First-principles data

formula	space group	method	result
Zn2Co2La	C2/m, No. 12	r²SCAN + SOC	orbital moments (spins along [1 0 −0.28], Co) 0.067 μB; orbital moments (spins along [1 0 −0.28], Zn) -0.002 μB; orbital moments (spins along b, Zn) -0.002 μB
AlWIr2	P4/mmm, No. 123	r²SCAN	field gradient Vzz (Ir) 10.6 ×10²¹ V/m²; field gradient's asymmetry (Ir) 0.00; quadrupole coupling size (Ir) 209 MHz; highest NQR line (Ir) 105 MHz
TaCaO2N	Pmc2_1, No. 26	r²SCAN	electron polaron mass 1.3 m_e
PdCo2	Pnma, No. 62	r²SCAN + SOC	orbital moments (spins along c, Pd) 0.027 μB; orbital moments (spins along b, Pd) 0.028 μB